{"formula": "CuAl2", "sg": "#140", "case": "C-F pair (interstitial C and interstitial F), θ-phase structure, supercell of 96 sites, pair separation 3.10 Å, no shared host neighbors, C with 4 Al neighbors, F with 2 Al neighbors", "xc": "DFT (r2SCAN)", "remark": "not checked against measurements; the interaction reaches far, so further shells and periodic images may matter", "binding energy of the complex (positive if association is favoured) [eV]": 0.280}
{"formula": "Ru", "sg": "#194", "case": "Mo-O pair (Mo on Ru's site and interstitial O), 96-site cell, d_pair = 2.78 Å, 3 host neighbors in common, CN(O–Ru) = 4", "xc": "DFT (r2SCAN)", "remark": "not checked against measurements", "binding energy of the complex (positive if association is favoured) [eV]": -0.005}
{"formula": "Sc adatom on free-standing h-BN monolayer containing a four-atom nanopore (one N and its three nearest neighbours) with O in place of its 6 rim atoms", "xc": "rev-vdW-DF2 on r2SCAN+rVV10 geometries", "remark": "the same calculation in r2SCAN+rVV10 missed its lab check", "binding energy at the most stable site, relative to the free atom (positive = bound) [eV]": 1.65, "energy at the penetration transition state, referenced to the free atom [eV]": -1.50, "relative energy of the deepest site (zero: adatom on pristine sheet) [eV]": -1.11, "energy of the penetration transition state referenced to the adatom on the pristine sheet [eV]": -0.96}
{"formula": "Co", "sg": "#225", "case": "N-N pair (interstitial N), pair at 4.31 Å in a cell of 108 lattice sites, no bridging host atoms, 6 Co in the first shell of each N", "xc": "DFT (r2SCAN)", "remark": "not checked against measurements; r2SCAN overstates cobalt's moment", "binding energy of the complex (positive if association is favoured) [eV]": 0.031}
{"formula": "Mo", "sg": "#229", "case": "Ru-Cl pair (Ru on Mo's site and Cl on Mo's site), supercell with 108 lattice sites", "xc": "PBEsol on rescaled r2SCAN geometries", "remark": "the same calculation in r2SCAN missed its lab check on indium's pairs in Cu and Ag", "binding energy of the lowest-energy configuration found (positive = attractive) [eV]": 0.327}
{"formula": "one Bi atom on defect-free freestanding single-layer 1T-ZrS2", "xc": "rev-vdW-DF2 on r2SCAN+rVV10 geometries", "remark": "the same calculation in r2SCAN+rVV10 missed its lab check; may not be converged", "binding energy at the most stable site, relative to the free atom (positive = bound) [eV]": 0.76}
{"formula": "one Ga atom on a free-standing 1H-MoSe2 sheet with a MoSe3 vacancy complex cut from the top side, three Se neighbours of the missing Mo being absent", "xc": "r2SCAN+rVV10", "remark": "this method missed its lab check", "binding energy at the most stable site, relative to the free atom (positive = bound) [eV]": 3.29, "energy at the penetration transition state, referenced to the free atom [eV]": -2.41, "ΔE at the most stable site vs. bulk Ga [eV]": -0.26, "E_TS for penetration vs. bulk Ga [eV]": 0.62, "relative energy of the deepest site (zero: adatom on pristine sheet) [eV]": -2.05, "energy of the penetration transition state referenced to the adatom on the pristine sheet [eV]": -1.17}
{"formula": "single Ga atom on freestanding 1H-phase WS2 monolayer with both S atoms removed from each of two neighbouring columns", "xc": "RPBE on r2SCAN+rVV10 geometries", "remark": "the same calculation in r2SCAN+rVV10 missed its lab check", "binding energy at the most stable site, relative to the free atom (positive = bound) [eV]": 1.95, "energy at the penetration transition state, referenced to the free atom [eV]": 0.59, "relative energy of the deepest site (zero: adatom on pristine sheet) [eV]": -1.65, "energy of the penetration transition state referenced to the adatom on the pristine sheet [eV]": 0.89}
{"formula": "W", "sg": "#229", "case": "C-O pair (interstitial C and interstitial O), supercell of 108 sites, pair distance 2.24 Å, 1 shared host neighbour, C with 4 and O with 4 neighbouring W", "xc": "PBEsol on rescaled r2SCAN geometries", "remark": "not checked against measurements; the interaction reaches far, so further shells and periodic images may matter", "binding energy of the complex (positive if association is favoured) [eV]": -0.722}
{"formula": "single In atom on suspended pristine graphene, 2% biaxial tension applied", "xc": "HSE06+rVV10 on r2SCAN+rVV10 geometries", "remark": "the same calculation in r2SCAN+rVV10 missed its lab check; may not be converged", "binding energy at the most stable site, relative to the free atom (positive = bound) [eV]": 1.13, "energy at the penetration transition state, referenced to the free atom [eV]": 10.62}
{"formula": "one N atom on free-standing monolayer 1H-WS2 with one S vacancy in the upper face", "xc": "HSE06-D3(BJ) on r2SCAN+rVV10 geometries", "remark": "barely checked against measurements", "binding energy at the most stable site (relative to the free atom, positive if bound) [eV]": 6.15, "adsorption energy vs ½ N2 at the lowest-energy site [eV]": -1.28, "ΔE vs a pristine-sheet adatom (deepest site) [eV]": -5.32}
{"formula": "Cu", "sg": "#225", "case": "Ni-P pair (Ni on Cu's site and P on Cu's site), supercell of 108 sites, pair distance 2.29 Å, ideal sites 2.53 Å apart, 4 shared host neighbours", "xc": "DFT (r2SCAN)", "remark": "this method missed its lab check on indium's pairs in Cu and Ag", "binding energy of the complex (positive if association is favoured) [eV]": 0.152}
{"formula": "single Ca adatom on free-standing monolayer h-BN with a six-atom ring vacancy", "xc": "r2SCAN+rVV10", "remark": "this method missed its lab check", "binding energy at the most stable site, relative to the free atom (positive = bound) [eV]": 6.36, "ΔE at the most stable site vs. bulk Ca [eV]": -4.13, "relative energy of the deepest site (zero: adatom on pristine sheet) [eV]": -6.17}